Calculated properties

| crystal | symmetry | functional | remark | computed energy band gap [eV] |
|---|---|---|---|---|
| Li2S3SeTl2 | C2 | DFT-HSE06 | - | 1.96 |
| Nb2Co2GaSb | I-42d | DFT-HSE06 | - | 1.26 |
| At2Sr2Te | P-3m1 | DFT-HSE06 | - | 3.27 |
| Cl8Rb6Sr | Fm-3m | DFT-HSE06 | - | 6.45 |
| Fe2Li6MnO6 | C2/m | r2SCAN+U | - | 2.80 |
| Br2IIn3 | I4/mmm | DFT-HSE06 | - | 1.26 |
| CoMgMn3O8 | R-3m | DFT-HSE06 | - | 2.60 |
| MnS4V | C2/m | DFT-HSE06 | - | 0.00 |
| Ba4CeV3O12 | Im-3m | DFT-HSE06 | - | 2.35 |
| Cu5O2(AsO4)2 | P-1 | DFT-HSE06 | - | 3.08 |
| Bi4CaLaY2 | P2/m | r2SCAN+rVV10 | - | 0.00 |
| AgBaBiSr | F-43m | DFT-HSE06 | - | 0.23 |
| Ca2ZnGa | P4/mmm | DFT-r2SCAN | - | 0.00 |
| Nd2S5Th | Pnma | DFT-HSE06 | 4f levels left out | 2.24 |
| As6BaPd4 | C2/c | DFT-r2SCAN | - | 0.00 |
| C18H16N2S4 | P21/c | r2SCAN+rVV10 | - | 3.38 |
| La12Co5Rh | C2/m | r2SCAN+rVV10 | - | 0.00 |
| C6H7O3F | P1 | DFT-HSE06 | - | 6.77 |
| La7Rh2Te2 | Cm | DFT-r2SCAN | - | 0.00 |
| scandium oxyorthosilicate | I41/amd | GW (G0W0@r2SCAN) | - | 5.79 |
| As2CoSc3 | Pnma | DFT-r2SCAN | - | 0.00 |
| Hf2O5S2Sm2 | I4/mmm | DFT-HSE06 | 4f levels left out | 3.41 |
| InS5ScSr2 | Cmc21 | DFT-HSE06 | - | 2.83 |
| AgCaCu2F8 | I-4 | DFT-HSE06 | - | 2.16 |
| LaNi2PSn | P4/nmm | DFT-HSE06 | - | 0.00 |
| CsRbTlCl3 | P21/m | r2SCAN+rVV10 | - | 3.69 |
| F2SSn2 | C2/m | DFT-HSE06 | - | 2.10 |
| CdLiO5Pu | C2/c | DFT-HSE06 | - | 2.81 |
| Ir2S4Zn | Fd-3m | GW (G0W0@r2SCAN) | - | 1.83 |
| Al3LuO8Pb2 | Pn-3m | DFT-HSE06 | - | 4.06 |
| La2MgMnC | P4/mmm | DFT-r2SCAN | - | 0.00 |
| InO6Ra2Ta | Fm-3m | DFT-HSE06 | - | 5.65 |